First-principles data

When a carbon-for-oxygen substitution in monoclinic HfO2 (charge +1, spin 1/2, on the O site with 3 Hf at a mean 2.08 Å, about C1 symmetry, nucleus: O with 3 Hf at 2.04 to 2.10 Å, 2.76 Å from the atom with the most spin) is calculated with DD-PBE0 on HSE06 geometries (remark: the sign means little, as η is near 1), the ¹⁷O NQCC is -0.84 MHz.
When a vacancy of Si in alpha-quartz SiO2 (space group P3221) (charge -3, spin 1/2, about C1 symmetry, nucleus: O with 2 Si at 1.61 to 1.62 Å, part of the defect, 3.55 Å from the atom with the most spin) is calculated with r2SCAN on HSE06 geometries (remark: HSE06, which gave the structure, may spread the hole too far), the ¹⁷O NQCC is -5.79 MHz and the spin density integrated over the atom's Voronoi cell is -0.001 electrons.
When a silver-for-gallium substitution in InGaZnO4 (space group P2/m, #10) (Ga and Zn ordered in rows, charge +1, spin 1/2, about Cs symmetry, nucleus: O with 1 Ga at 1.86 Å, 1 Ag at 2.00 Å and 1 Zn at 2.02 Å, 3.48 Å from the atom with the most spin, mean of 2 alike) is calculated with PBEsol on HSE06 geometries (remark: the sign means little, as η is near 1), the ¹⁷O NQCC is 6.08 MHz.
When the vacancy-vacancy pair (V_O–V_O) in ordered Hf0.5Zr0.5O2 (space group Pc, #7) (polar orthorhombic phase, Hf and Zr in alternate (001) planes, charge -1, spin 1/2, on the O site with 2 Hf and 2 Zr at a mean 2.19 Å and the O site with 2 Hf and 2 Zr at a mean 2.19 Å, about C1 symmetry, nucleus: O with 2 Zr at 2.02 to 2.19 Å and 1 Hf at 2.09 Å, 3.6 Å from the atom with the most spin) is calculated with r2SCAN on HSE06 geometries (remark: this charge is never the stable one), the ¹⁷O NQCC is 1.52 MHz and the spin density integrated over the atom's Voronoi cell is 0.027 electrons.
When a silicon-on-hafnium antisite in HfSiO4 (space group I4_1/amd, #141) (charge +1, spin 1/2, about C1 symmetry, nucleus: O with 1 Si at 1.67 Å and 1 Hf at 2.15 Å, with the most spin) is calculated with r2SCAN on HSE06 geometries (remark: a lower, rearranged state exists), the ¹⁷O NQCC is -9.98 MHz and the spin density integrated over the atom's Voronoi cell is 0.616 electrons.
We ran r2SCAN on HSE06 geometries on the hydrogen-germanium pair (H_i–Ge_Al) in sapphire (Al2O3) (charge +1, spin 1/2, about C1 symmetry, nucleus: O with 3 Al at 1.87 to 1.94 Å and 1 Ge at 2.14 Å, 2.14 Å from the atom with the most spin) (remark: this charge is never the stable one) and found that its ¹⁷O NQCC is 2.22 MHz and its spin density integrated over the atom's Voronoi cell is 0.085 electrons.
We ran DFT-HSE06 on a nickel-for-gallium substitution in monoclinic Ga2O3 (charge 0, spin 1/2, on the Ga site with 6 O at a mean 2.00 Å, about C1 symmetry, nucleus: O with 3 Ga at 1.88 to 2.13 Å and 1 Ni at 1.89 Å, 1.89 Å from the atom with the most spin) (remark: the sign means little, as η is near 1) and found that its ¹⁷O NQCC is -3.48 MHz and its η_Q is 0.96.
We ran PBEsol on HSE06 geometries on interstitial N in wurtzite ZnO (space group P63mc) (charge +2, spin 1/2, about Cs symmetry, nucleus: O with 4 Zn at 1.93 to 1.98 Å, 4.17 Å from the atom with the most spin, mean of 2 alike) (remark: this charge is never the stable one; the sign means little, as η is near 1) and found that its ¹⁷O NQCC is -0.37 MHz.
We ran r2SCAN on HSE06 geometries on a copper-for-titanium substitution in rutile (TiO2) (charge 0, spin 3/2, about C1 symmetry, nucleus: O with 3 Ti at 1.93 to 2.03 Å, 4.58 Å from the atom with the most spin, mean of 2 alike) (remark: a lower, rearranged state exists) and found that its ¹⁷O NQCC is 1.32 MHz and its spin density integrated over the atom's Voronoi cell is 0.031 electrons.